ordered W0.5Mo0.5 (Cmmm), (010) facet, 13.5 Å thick film by r²SCAN => electron work function 4.73 eV
ordered Mg0.5Hg0.5Se0.5Te0.5 (R3m) by GGA-PBE (remark: doubtful: it includes the strain energy of another functional's geometry) => formation energy per atom -0.62 eV per atom
IrPtSi2 (Pmc21), (010) surface, 6.0 Å film by optB88-vdW (remark: doubtful: it includes the strain energy of another functional's geometry) => γ_surf 2.00 J/m^2
PdTa2TeS2Se3, freestanding sheet by r²SCAN => DOS near E_F (about ±0.4 eV) 0.134 states/eV per atom
TlPbPS4 (Pnma), Si substituting for P, 1 in 4 by GGA-PBEsol => lattice parameter a 12.49 Å, b 6.298 Å, lattice parameter c 8.705 Å, average bond length at the dopant site (4 nearest neighbors) 2.130 Å, volume change per atom -0.235 %
KHg2 (Imma) by GGA-PBEsol => DOS near E_F (about ±0.2 eV) 0.529 states/eV per atom
ordered TaAs0.5P0.5 (Imm2), neutral tantalum interstitial, relative to the pure elements, supercell of 36 atoms by GGA-PBE => defect formation enthalpy ΔH_f 6.86 eV
NiAs-type MgTe, (10-10) facet, 14.5 Å thick film by LDA => calculated energy gap 0.99 eV; vs lab value: bulk MgTe (zincblende, F-43m): band gap 3.4 eV (direct, low temperature)
CuPt-type In0.5Ga0.5As, (11-20) facet, 6.2 Å thick film by GGA-PBEsol => electron affinity χ 4.70 eV
Ga2NAs (R3m), (11-20) facet, 7.1 Å thick film by PBE+D3 => calculated smallest direct gap 0.594 eV
MgCd2SeTe2 (P3m1) by GGA-PBE => lattice parameter a 4.541 Å, lattice parameter c 11.13 Å, theoretical density 4.874 g/cm³, mean NN distance 2.761 Å, shortest interatomic distance d_min 2.695 Å
ordered Hf0.5Ti0.5GeSi (F222), neutral interstitial carbon atom, relative to the pure elements, supercell of 36 atoms by GGA-PBEsol => defect formation enthalpy ΔH_f 1.58 eV
lithium palladium antimonide (LiPd2Sb) (Fm-3m), (110) facet, 4.5 Å thick film by GGA-PBE => γ_surf 0.64 J/m^2
Mg2CdZnTe4 (P3m1), neutral Cd vacancy, 32-atom cell, from the pure elements by MACE-MPA-0 (machine-learned potential) => defect formation enthalpy ΔH_f 1.66 eV
MnP-type PtSi, (001) facet, 6.0 Å thick film by optB88-vdW => electron work function 4.94 eV; vs lab value: PtSi (Pnma): work function 5.4 eV (300 K)
phenacite-type Ge3N4, (0001) facet, 6.2 Å thick film by r²SCAN => electron affinity χ 4.88 eV
Nb-W compound NbW2 (Fmmm), (100) facet, 8.0 Å thick film by SevenNet-0 (machine-learned potential) => γ_surf 3.63 J/m^2
FePd (R-3m), (10-10) surface, 6.3 Å film by MACE-MPA-0 (machine-learned potential) => γ_surf 1.58 J/m^2
hexagonal ZnTe (P6_3mc), (11-20) facet, 6.5 Å thick film by GGA-PBE => mean NN distance 2.613 Å, slab thickness between the outermost nuclei 4.669 Å, shortest interatomic distance d_min 2.592 Å
Ni3Al4 (C2/m), (110) surface, 10.8 Å film by rev-vdW-DF2 => electron work function 4.47 eV
TaSi3C4 (P3m1) by GFN1-xTB (tight binding) => DOS near E_F (about ±0.4 eV) 0.345 states/eV per atom
ordered In0.75Ga0.25Te0.25Se0.75 (P3m1), substitutional bromine on the tellurium site, 1/4 substitution by r²SCAN+D3(BJ) => lattice parameter a 4.016 Å, lattice parameter c 16.95 Å, average bond length at the dopant site (3 nearest neighbors) 2.834 Å, volume change per atom -0.759 %
zirconium oxide (ZrO2) (P4_2/nmc), (100) facet, 7.2 Å thick film by revPBE => VBM depth below vacuum 5.86 eV
GeSi2N4 (P21/m), neutral Si vacancy (site 2 of 2), 28-atom cell, from the pure elements by GGA-PBE => defect formation enthalpy ΔH_f 11.18 eV